Calculations on the Si_{Hf}-Si_{Hf} associate in HfSiO4 (hafnium orthosilicate) in No. 141 (charge 0, atom: Si with 5 O at 1.69 to 1.88 Å, part of the defect) with PBEsol ΔSCF on r2SCAN geometries (remark: such values missed their lab check; the frozen core may make Si's shifts 10 to 20% too large) yield a core-level Si 2p binding-energy shift (relative to the perfect crystal) of 1.74 eV.
Calculations on the Ca_{Zr}-N_{O} associate in m-zirconium oxide (energetically preferred configuration in each charge state) with r2SCAN (remark: not checked against measurements) yield a relaxation volume (charge +3, Fermi level at the valence band top) of 17.7 Å³, a relaxation volume (charge +3, Fermi level at the conduction band bottom) of 18.1 Å³, a slope of the formation energy with tensile biaxial strain in the (001) plane (charge +3, Fermi level at the valence band top) of -137 meV/% and a slope of the formation energy with tensile strain under uniaxial stress along [100] (charge +3, Fermi level at the valence band top) of -83 meV/%.
With DD-PBE0 on r2SCAN geometries, we obtain for an extra Ag atom in amorphous La2O3 (mean over cells' lowest sites) (remark: not checked against measurements; a learned potential made the glass) a transition level above valence band (+1/-1) of 3.25 eV.
With HSE06, we obtain for vanadium (V, which isn't a vacancy) on Si's site in beta-Si3N4 in P63/m (charge 0, spin 1/2, about Cs symmetry, nucleus: V with 4 N at 1.84 to 1.87 Å, part of the defect and with the most spin) (remark: transition-metal guests' couplings missed their lab check; the orbital term is left out, and may be large) an axial ⁵¹V hyperfine coupling b (A∥ = a + 2b) of 98.8 MHz.
Calculations on the band of the antisymmetric C-H stretch of CH3 bonded to N (the higher in wavenumber of 2 such; 9 modes per cell) at the reacting site after the step Ti(NMe2)4 → Ti(NMe2)3* + NMe2* on Ru(0001), with a quarter layer of O in hcp hollows (2×2) (1.0 nm² cell) with r2SCAN+rVV10 (remark: such values missed their lab check in r2SCAN+rVV10; the product may have lower forms) yield a harmonic wavenumber (intensity-weighted mean) of 3024 cm-1, an anharmonic wavenumber (Morse estimate) of 2892 cm-1 and a harmonic wavenumber with D in place of H of 2239 cm-1.
Calculations on a Ga atom (bonded to 5 O at 1.86 to 2.00 Å) in amorphous ternary oxide containing indium and gallium in a mole ratio of 3 to 1 (pristine, quenched model 7) with r2SCAN (remark: such values missed their lab check; a learned potential made the glass) yield a quadrupole coupling C_Q of ⁷¹Ga of 19.5 MHz and a field-gradient asymmetry η of 0.67.
Calculations on rhenium cluster (n = 6) on a monolayer MoS2 support (lowest-energy structure found, unreacted with the surface) with r2SCAN+rVV10 (remark: this method missed its lab check; the intact adatom is only metastable) yield a binding energy per atom against isolated adatoms (positive if bound) of 3.14 eV and an energy to detach one atom as an isolated adatom of 4.49 eV.
With r2SCAN, we obtain for Au_{i} in 4H-silicon carbide in No. 186 (polytype 4H, defect charge -1, Si position with 4-fold C coordination at 1.88-1.89 Å) a Bader charge of Si (one atom 1.1 Å from the defect's centre) of 1.69 e, a Bader charge of C (mean over 2 atoms 1.9 Å from the defect's centre) of -2.69 e, a Bader charge of C (one atom 2.7 Å from the defect's centre) of -2.40 e, a Bader charge of C (one atom 2.8 Å from the defect's centre) of -2.39 e, a Bader charge of Si (mean over 4 atoms 2.8 Å from the defect's centre) of 2.72 e and a Bader charge of C (one atom 2.9 Å from the defect's centre, the lower in value of 2 sorts there) of -2.82 e.
Calculations on Hf-substituted perovskite SrZrO3 (6 Hf on Zr sites per 8 formula units) (one stress-free SQS supercell, P21/m symmetry, apc ≤ bpc ≤ cpc) with PBEsol on r2SCAN+rVV10 geometries (remark: this method missed its lab check) yield an optical permittivity along a of 4.48, an optical permittivity along b of 4.50 and an optical permittivity along c of 4.50.
Calculations on N on O's site next to Sn on Hf's site in monoclinic HfO2 in P21/c (charge +2, spin 1/2, on the O site with 3 Hf at a mean 2.08 Å, about C1 symmetry, nucleus: N with 1 O at 1.39 Å and 2 Hf at 2.14 to 2.24 Å, part of the defect and with the most spin) with r2SCAN on HSE06 geometries yield a quadrupole coupling eQVzz/h of ¹⁴N of -7.14 MHz and a net spin on the atom (in its Voronoi cell) of 0.767 electrons.
Calculations on Cl trapped at a vacancy of Hf in HfN (hafnium mononitride) in No. 225 with r2SCAN (remark: not checked against measurements; the small cell strains the interstitial, raising its energy) yield a log10 of the vacancies per host atom needed to trap half of the Cl (100 °C) of -53.1, a log10 of the vacancies per host atom needed to trap half of the Cl (400 °C) of -29.6 and a log10 of the vacancies per host atom needed to trap half of the Cl (800 °C) of -18.8.
Calculations on a Ga atom (neighbours O at 1.88, 1.90, 1.97 and 2.01 Å; H at 1.65 Å; nearest metal Ga at 2.94 Å; 1.65 Å from the defect) at an O vacancy holding one H (charge +1; as H on metal; the missing O was bonded to 2 Ga and 1 Zn; nearest metals Zn at 1.7 Å, Ga at 1.8 Å, Ga at 3.1 Å, Ga at 3.3 Å and Ga at 3.3 Å) in amorphous ternary oxide containing gallium and zinc in a mole ratio of 2 to 1 with LAK on r2SCAN geometries (remark: such values missed their lab check; a learned potential made the glass) yield a quadrupole coupling C_Q of ⁷¹Ga of -10.3 MHz and a field-gradient asymmetry η of 0.54.
With PBEsol ΔSCF on HSE06 geometries, we obtain for an N atom (bonded to 1 Al at 1.89 Å and 3 Ga at 1.93 to 1.98 Å; 3.2 Å from the defect's centre; 1.0 Å into the Al0.25Ga0.75N from the interface at the Ga face (0001) of GaN) at an N vacancy (charge -1; 1.0 Å into the Al0.25Ga0.75N from the interface at the Ga face (0001) of GaN) in a stack of commensurately strained Al0.25Ga0.75N on (0001) GaN (remark: atoms' shifts narrowly missed their lab check; one small model of the interface; the alloy is an ordered stand-in; includes this model's interface dipole) a core-level N 1s binding-energy shift (relative to the mean line inside the GaN without the defect) of -0.61 eV, an initial-state part of the N 1s shift (relative to the mean line inside the GaN without the defect) of -0.59 eV and a final-state (screening) part of the N 1s shift (relative to the mean line inside the GaN without the defect) of -0.02 eV.
Calculations on the recoil ejection of SiO from the surface of Si0.5Ge0.5(100)-(2×1) with one H on each dimer atom, then O added at 3.3 per nm² (whole-group outward normal kick of SiO (shared ligands counted), surface bonds 3 Si-Ge + 1 O-Si, Si depth 3.54 Å below the highest atom, 1.22 nm² cell at 0 K) with r2SCAN (remark: Bader's method divides the host's own bonds unreliably) yield a Bader charge of the kicked Si (before the kick) of 1.21 e, a mean Bader charge of the Ge bonded to it (before the kick) of -0.19 e and a mean Bader charge of the Si bonded to it (before the kick) of 2.39 e.
With RPBE//rev-vdW-DF2, we obtain for Ni2Al3(10-11)-Al surface carrying an atomic Ni adlayer (lateral cell area: 1.21 nm²) (remark: not checked against measurements) a mean formation energy per adsorbate (0.8 per nm², against Ni(s)) of -0.20 eV, a mean formation energy per adsorbate (4.1 per nm², against Ni(s)) of -0.33 eV, a mean formation energy per adsorbate (6.6 per nm², against Ni(s)) of -0.29 eV, a mean formation energy per adsorbate (8.3 per nm², against Ni(s)) of -0.28 eV, a mean formation energy per adsorbate (10.8 per nm², against Ni(s)) of -0.28 eV and a mean formation energy per adsorbate (12.4 per nm², against Ni(s)) of -0.27 eV.
With rev-vdW-DF2, we obtain for SiH4* → SiH3* + H* on Co/Si-terminated CoSi(100) with 3.2 Me-amd per nm² (1.56 nm² cell, Me-amd: N,N'-dimethylacetamidinate) (remark: this method missed its lab check on clean surfaces' barriers; the layer has a lower arrangement that the search missed; the clean surface's cell may differ in width; the clean surface's value is doubtful) an energy of the transition state less that on the clean surface, both relative to the gas of 0.43 eV.
With r2SCAN+rVV10, we obtain for the band of the antisymmetric C-H stretch of CH3 bonded to N (the higher in wavenumber of 2 such; 5 modes per cell) at the reacting site after the step O-H* + HfCp(NMe2)3 → O-Hf(NMe2)3* + CpH on α-cristobalite SiO2(101) slab bearing 4.9 single silanols (≡Si-OH) per square nanometer of surface (A_cell = 1.6 nm²) (remark: not checked against measurements; the product may have lower forms) an infrared intensity (per cell, field normal to the surface) of 18 km/mol.
Calculations on the Ir-N pair (Ir on Cu's site and interstitial N) in Cu in Fm-3m (108-site supercell) with r2SCAN (remark: not checked against measurements; may not be converged with the k-mesh) yield a binding energy (of the most stable configuration found, positive if they attract) of 0.004 eV.
Calculations on the etch step *Ga + *AsH2 + HBr(g) → *Ga-Br + AsH3(g) (HBr turning AsH2 into AsH3; once the site has reacted with 2 HBr) on adsorbate-free GaAs(110) (1.35 nm² slab model) with r2SCAN+rVV10 (remark: not checked against measurements) yield an adsorption energy before reaction (negative if bound) of -0.68 eV, a reaction energy (from the separated reactants to the separated products) of -0.16 eV, a reaction energy (from the separated reactants to the separated products, at the best site found) of -0.61 eV and a reaction energy (from the separated reactants to the adsorbed products, before desorption) of -1.19 eV.
Calculations on NiCp(NO) adsorbed on Al/Ni-terminated NiAl(110) precovered with 3.0 (Cp) per nm² (lateral cell area: 1.64 nm²) with rev-vdW-DF2 yield a shortest bond from adsorbate Ni to surface Ni of 2.50 Å, a shortest bond from adsorbate Ni to surface Al of 2.61 Å, a shortest bond from adsorbate N to surface Ni of 1.89 Å, a shortest bond from adsorbate N to surface Al of 1.90 Å, a shortest bond from adsorbate O to surface Al of 1.85 Å and a longest Ni-C bond length within the adsorbate of 2.28 Å.
Calculations on ZrBr4 adsorbate on D0₂₃-type ZrAl3(110), Al termination with detailed balance with unit sticking on r2SCAN+rVV10//rev-vdW-DF2 (remark: the same calculation in rev-vdW-DF2 missed its lab check on binding energies) yield a log10 of the desorption rate constant in s⁻¹ (200 °C) of -10.0, a log10 of the desorption rate constant in s⁻¹ (300 °C) of -5.2 and a log10 of the desorption rate constant in s⁻¹ (400 °C) of -1.9.
Calculations on Mn_{Ti} in rutile (titania) (charge +1, spin 2, about C1 symmetry, nucleus: O with 1 Mn at 1.96 Å and 2 Ti at 2.19 Å, 1.96 Å from the atom with the most spin) with r2SCAN on HSE06 geometries (remark: a lower, rearranged state exists; in a test radical the isotropic part was over 25% off the all-electron value) yield an isotropic ¹⁷O hyperfine coupling a of -21.5 MHz and an axial ¹⁷O hyperfine coupling b (A∥ = a + 2b) of -27.0 MHz.
Calculations on the Ca_{Ga}-N_{O} associate in β-gallia in No. 12 (charge +3, spin 1/2, on the O site with 3 Ga at a mean 1.91 Å and the Ga site with 6 O at a mean 2.00 Å, about C1 symmetry, nucleus: Ga with 3 O at 1.78 to 1.79 Å and 1 N at 2.24 Å, 2.24 Å from the atom with the most spin) with DD-PBE0 on HSE06 geometries (remark: the isotropic part lacks core polarization) yield an isotropic ⁶⁹Ga hyperfine coupling a of -26.9 MHz and an axial ⁶⁹Ga hyperfine coupling b (A∥ = a + 2b) of 3.19 MHz.
Calculations on an Si–F group in place of an Si–O• dangling bond near the interface of amorphous SiO2 on monolayer MoS2 (z = 3.4 Å into amorphous SiO2, with z = 0 at interface 2) with r2SCAN+rVV10 (remark: one site in one model; shallow levels aren't counted) yield a stable charge across the gap of monolayer MoS2 of 0.00 e.